DFT results

CaAlGeN3 in Cc by r²SCAN+rVV10 => calculated band gap 3.83 eV
lithium titanium tantalum nitride (LiTi2TaN4) in Pmma by r2SCAN => volume 9.5 Å³ per atom
hexagonal antiperovskite Ba3SbN in P63/mmc by r²SCAN+rVV10 => density 5.59 g/cm³, energy above competing phases -138 meV/atom, cohesive energy 3.99 eV/atom
uranium aluminum silicide (UAl2Si) in P4/mmm, (001)-oriented surface by r2SCAN (remark: on the USi side of (001), next to Si and U) => energy of H2's fragments side by side in r2SCAN 0.24 eV
BaLaInHfO6 in Pc by r2SCAN => density 7.72 g/cm³, energy above competing phases 30 meV/atom, cohesive energy 6.37 eV/atom
ScW2N4 in Pnnm, (310) surface by r2SCAN => work function 4.91 eV
LiMn2Pt5 in Cmmm by r2SCAN => volume 14.6 Å³ per atom
RhCuAl2 intermetallic in Cmme, (111)-oriented surface by r²SCAN+rVV10 => surface energy 2.12 J/m²